Computed values

We ran DFT (PBEsol) on hexagonal VRu7 (P-6m2) and found that its bulk elastic modulus is 329 GPa. We ran PET-MAD-S 1.6 (machine-learned potential) on monoclinic Y6Sb5S (C2/m) and found that its mean atomic volume is 28.4 Å3/atom. We ran DFT (LDA) on hexagonal LaCu (P63/mmc) and found that its calculated bandgap energy is 0.00 eV. When tetragonal LaYLiAl (P4mm) is calculated with DFT (PBEsol), the mean atomic volume is 25.5 Å3/atom. When CrRu2 (C2/m) (-2.4% biaxial strain in the (001) plane) is calculated with DFT (r2SCAN), the longest center-to-vertex distance in the Ru coordination polyhedron is 2.701 angstrom and the out-of-plane strain normal to (001) is 1.985 %. We ran DFT (PBEsol) on tetragonal YScAu2Cd2 (P4/mmm) (+1.5% biaxial strain in the (110) plane) and found that its density of states N(E) averaged over approximately E_F ± 0.2 eV is 0.477 states/eV per atom, its E_strain is 4.985 meV/atom and its average in-plane normal stress (+ tensile, − compressive) is 2.644 GPa. When monoclinic ZrV2SeS5 (Cm) is calculated with rev-vdW-DF2, the mean atomic volume is 19.2 Å3/atom. We ran hybrid DFT (HSE06) on rock-salt mercuric telluride (at 2 GPa) and found that its density of states N(E) averaged over approximately E_F ± 0.2 eV is 0.456 states/eV per atom and its mean Fermi velocity ⟨v_F⟩ is 9.432 10⁵ m/s. When rhombohedral Y2C3N6 (R-3c) (+3.6% biaxial strain in the (0001) plane) is calculated with PET-OMat-S (machine-learned potential), the E_strain is 11.86 meV/atom and the average in-plane normal stress (+ tensile, − compressive) is 3.134 GPa. When tetragonal MnPt2 (I41/amd) is calculated with MACE-MPA-0 (machine-learned potential) (remark: without LO-TO splitting), the highest-frequency Γ mode without LO–TO splitting is 215 cm^-1. We ran DFT (r2SCAN) on cubic CrCo3S4 (P-43m) and found that its mean atomic volume is 16.4 Å3/atom. We ran PET-OMat-S (machine-learned potential) on PdNi2AgIn2 (Cmmm) and found that its softest optical mode frequency at q = 0 (negative if unstable) is 35.97 cm^-1. When trigonal PbSb2O6 (lead metaantimonate) (P-31m) (-4.5% biaxial strain in the (0001) plane, other dimensions held) is calculated with DFT (PBEsol), the m_e* is 0.38 m₀. When tetragonal Ti7Sn (I4/mmm) is calculated with DFT (r2SCAN) (remark: doubtful), the softest optical mode frequency at q = 0 (negative if unstable) is 77.21 cm^-1. When Hf3Br2Cl4 (P3m1) is calculated with DFT (LDA), the m_h* (harmonic average over directions) is 0.554 m₀. When Ga2ScAlO6 (C2/m) (on the lattice of Lu2ScAlO6) is calculated with hybrid DFT (HSE06), the m_e* is 0.33 m₀. When tetragonal UFeGa5 (I4/mmm) is calculated with DFT (LDA), the largest atomic spin magnetic moment is 1.155 μ_B. When tetragonal Fe3Co4Ga (P4/mmm) is calculated with WC, the density of states N(E) averaged over approximately E_F ± 0.2 eV is 0.570 states/eV per atom, the DOS spin polarization near E_F is -37.06 % and the largest atomic spin magnetic moment is 2.743 μ_B. We ran hybrid DFT (HSE06) on triclinic FeRh2Se4 (P-1) (remark: doubtful: the cell isn't fully relaxed) and found that its formation energy is -0.64 eV/atom. When monoclinic FePd2Ni (P2/m) is calculated with vdW-DF-C09, the mean atomic volume is 13.0 Å3/atom. When monoclinic Pd4Co4Si3Ge (Pm) is calculated with PET-OMat-S (machine-learned potential), the bulk elastic modulus is 174 GPa. When tetragonal Rb2LaReN4 (I-4) is calculated with SevenNet-l3i5 (machine-learned potential) (remark: doubtful: it relaxed to a cell whose proportions differ from the given one's by over 8%; without LO-TO splitting), the highest-frequency Γ mode without LO–TO splitting is 912 cm^-1. We ran hybrid DFT (HSE06) on tetragonal Li4Sr4Bi3Sb (I4mm) and found that its mean atomic volume is 28.9 Å3/atom. We ran DFT (LDA) on NiAs-type scandium monotelluride (P63/mmc) and found that its density of states N(E) averaged over approximately E_F ± 0.2 eV is 0.791 states/eV per atom. When rhombohedral InScZnO4 (R3m) is calculated with DFT (PBEsol), the bulk elastic modulus is 156 GPa. When monoclinic YTaN2O (C2/m) is calculated with DFT (r2SCAN), the m_h* (harmonic average over directions) is 0.377 m₀. We ran MACE-MPA-0 (machine-learned potential) on tetragonal Bi3O4I (P4/mmm) and found that its bulk elastic modulus is 56 GPa. When tetragonal Ba2AuIn7 (P-4m2) is calculated with DFT (PBEsol), the mean atomic volume is 28.2 Å3/atom. When monoclinic Ag2As2S7 (C2/m) (on the lattice of Ag2P2S7) is calculated with WC, the calculated bandgap energy is 0.00 eV. When tetragonal Ba4SbTe2I (I4/mmm) is calculated with DFT (r2SCAN), the elastic tensor component C13 is 8.50 GPa, the elastic tensor component C33 is 57.46 GPa, the elastic tensor component C44 is 10.39 GPa, the Voigt-Reuss-Hill Poisson ratio ν_VRH is 0.255, the longitudinal sound speed in the polycrystalline material is 3.152 km s⁻¹ and the aggregate shear-wave velocity V_S is 1.807 km s⁻¹. We ran DFT (PBEsol) on Ba2BiTaO6 (R-3) (at 9 GPa) and found that its volume change is -5.751 %. We ran DFT (PBEsol) on Pd2AuTl (P4/mmm) and found that its mean atomic volume is 16.9 Å3/atom.